## α-quartz SiO2, V_O–V_O pair, spin magnetic moments of 1 and 0 μB in charge states +1 and 0, respectively, metastable in charge state +1
DFT-r2SCAN results
remark: one charge is never the lowest (negative U); the carrier changes its orbital on the way; such barriers missed their lab check, and real ones can be far lower
classical electron capture barrier at charge +1 from the configuration coordinate diagram: 1.71 eV

## baddeleyite-type HfO2, Sn_Hf–C_O pair, O site, CN = 3 (Hf), d_avg = 2.08 Å, M = 1 μB (q = +1), 2 μB (q = 0)
DFT-r2SCAN results
remark: one charge is never the lowest (negative U); the spin is unsure; one vibration describes it poorly; the host also self-traps holes; such barriers missed their lab check, and real ones can be far lower
classical thermal barrier for hole capture from the 1D configuration-coordinate model, starting charge state 0: 0.00 eV